Calculated properties

compound  space group  method  remark  mixing enthalpy with respect to I-42m CaPbTi2O6 and I-42m CaPbHf2O6 [meV atom⁻¹]
CaPbHfTiO6  I-4  PBE  doubtful: the cell and its end members may not have kept one structure  5.841